compound; symmetry; system; method; result; experiment
Ga5Al2As5Sb2; R3m; +1.5% uniaxial strain along [0001]; SG4; "strain energy per atom 1.845 meV atom⁻¹; uniaxial tensile stress (negative in compression) 1.701 GPa"; -
trigonal Co3Al2Si; P-3m1; -; r²SCAN; "average DOS within approximately ±0.2 eV of the Fermi level 0.325 states/eV per atom; spin polarisation in the vicinity of the Fermi level 56.19 %; largest on-site spin moment 0.656 μB"; -
LuMoN2; R-3m; -; SCAN+rVV10; average volume per atom 11.2 Å3/atom; -
rutile tantalum dioxide; P42/mnm; (110) biaxial strain, ε = -1.2%; r²SCAN; "lattice parameter a 4.955 Å; c-axis lattice parameter 2.818 Å; ρ 10.22 g cm⁻³; average nearest-neighbor distance 1.989 Å; shortest O–neighbor distance in the first coordination shell 1.975 Å; maximum first-shell O–neighbour separation r_max 2.079 Å"; "unstrained TaO2 (tetragonal, P42/mnm): density 10 g/cm³ (298 K); unstrained TaO2 (δ, tP6, P42/mnm): a = 4.71 Å"
tetragonal CrMg3; I4/mmm; -; HSE06; E_f 0.09 eV per atom; -
orthorhombic HfFe2Sn3; Cmmm; -; PET-OMat-S (machine-learned potential); compression modulus 65 GPa; -
tetragonal MnIn; P4/mmm; -; HSE06; "average DOS within approximately ±0.2 eV of the Fermi level 0.304 states/eV per atom; spin polarisation in the vicinity of the Fermi level -2.00 %; VRH shear modulus G 26.64 GPa; polycrystalline Young's modulus (Hill) 69.66 GPa; elastic stiffness coefficient c11 100.2 GPa; elastic stiffness coefficient c12 40.30 GPa"; -
monoclinic AgInSn; C2/m; -2% [001] uniaxial strain; PBEsol; average DOS within approximately ±0.2 eV of the Fermi level 0.451 states/eV per atom; -
rhombohedral KLiTlBi; R3m; -; MVS; hole effective mass m_h* harmonically averaged over directions 0.383 m0; -
Y3CoTe; P21/m; -; r²SCAN; "shortest Te–neighbor distance in the first coordination shell 3.166 Å; maximum first-shell Te–neighbour separation r_max 3.295 Å"; -
trigonal Pt5SSe4Te5; P3m1; (0001) biaxial strain, ε = +1%; HSE12; average DOS within approximately ±0.4 eV of the Fermi level 0.278 states/eV per atom; -
rhombohedral IrCo2CuGa4; R-3m; -; r²SCAN; average volume per atom 12.5 Å3/atom; -